According to rev-vdW-DF2, Rb2PdAsP in P21/m has an energy of mixing from Rb2PdP2 and Rb2PdAs2 in the Cmcm structure of 6.345 meV/atom.